First-principles data

compound & case & method & remark & result \\
\hline
GaN:Ca (P63mc, [Ca] = 1.2×10²¹ cm⁻³, 2.78% of Ga sites) & neutral dopants in a periodic supercell, undoped r2SCAN lattice parameters, without SOC & HSE06 on r²SCAN geometries & not checked against measurements & magnetic moment per impurity atom 1 μ_B; magnetisation projected onto the Ca atom 0.04 μ_B; spin magnetic moment on the atoms coordinating Ca 0.51 μ_B \\
Sn-substituted 2H-WSe2 (P63/mmc, 4.17% of W replaced, N_Sn = 6.7×10²⁰ cm⁻³) & bulk layered crystal, neutral dopants (q = 0) in a periodic array, cell vectors fixed at the undoped r2SCAN+rVV10 lattice, site symmetry -6m2, no spin-orbit interaction & r²SCAN on r²SCAN+rVV10 geometries & not checked against measurements; another form is close in energy, and other methods may prefer it & magnetic moment per impurity atom 2 μ_B; magnetisation projected onto the Sn atom 0.01 μ_B; spin magnetic moment on the atoms coordinating Sn 0.06 μ_B \\